Calculated properties

## cubic Ta24Os5Au3 (#204)
r2SCAN results
K_0: 246 GPa

## orthorhombic Fe3ScO6 (#33)
r2SCAN+U results
K_0: 172 GPa